First-principles data

| Compound | System | Method | Remark | Gallium-69 contact hyperfine constant [MHz] | ⁶⁹Ga anisotropic hyperfine parameter b (A∥ = a + 2b) [MHz] |
|---|---|---|---|---|---|
| wurtzite gallium mononitride | germanium–vacancy defect pair (GeGa–VGa), charge -1, spin 1/2, about Cs symmetry, nucleus: Ga with 4 N at 1.92 to 1.98 Å, 1.92 Å from the atom with the most spin, mean of 2 alike | HSE06 hybrid DFT | the isotropic part lacks core polarization | -96.7 | 0.96 |